First-principles data

## Al1 Ga4 La2 Ni3 (space group P-4m2, no. 115)
r2SCAN results
La 5d contribution to N(E_F) in states per eV per La atom: 0.76
La 4f contribution to N(E_F) in states per eV per La atom: 0.076
Ni 3d contribution to N(E_F) in states per eV per Ni atom: 0.61
Ga 4s contribution to N(E_F) in states per eV per Ga atom: 0.030
Ga 4p contribution to N(E_F) in states per eV per Ga atom: 0.53
Al 3p contribution to N(E_F) in states per eV per Al atom: 0.24

## As1 F1 S1 (space group P2_1/m, no. 11)
r²SCAN+rVV10 results
elastic constant C11: 33.5 GPa
elastic constant C12: 4.2 GPa
elastic constant C13: 9.4 GPa
elastic constant C22: 135 GPa
elastic constant C23: 12.0 GPa
elastic constant C33: 17.1 GPa

## Fe2 Mn13 (space group P-1, no. 2)
r2SCAN results
electronic DOS at the Fermi energy: 0.56 per eV per atom

## La2YBi3 (space group P-3m1)
r²SCAN+rVV10 results
density of states at the Fermi energy including spin-orbit interaction: 0.16 per eV per atom